Calculated properties

Calculations on MoO2Br2* → MoOBr2* + O* on Mo(110) precovered with 23.2 B/nm² (1.12 nm² cell) with harmonic transition-state theory on optB88-vdW//rev-vdW-DF2 (remark: the same calculation in rev-vdW-DF2 missed its lab check on clean surfaces' barriers; a ligand has nearly left the adsorbed molecule; may be too fast, as any rise to the separated fragments isn't counted) yield a 200 °C forward rate constant, log10(k/s⁻¹) of 9.8, a 300 °C forward rate constant, log10(k/s⁻¹) of 10.3 and a 400 °C forward rate constant, log10(k/s⁻¹) of 10.7.

With harmonic transition-state theory on r2SCAN+rVV10//rev-vdW-DF2, we obtain for SiCl2(ads) → SiCl(ads) + Cl(ads) on tetragonal MoSi2(110) (Mo/Si termination) (remark: the same calculation in rev-vdW-DF2 missed its lab check on barriers) a 200 °C forward rate constant, log10(k/s⁻¹) of 11.0, a 300 °C forward rate constant, log10(k/s⁻¹) of 11.3, a 400 °C forward rate constant, log10(k/s⁻¹) of 11.5, a log10 of the reverse reaction rate per site in s⁻¹ at unit coverages and 300 °C of 8.3 and a common logarithm of the reaction probability per molecule striking the surface from the gas at 300 °C of 0.0.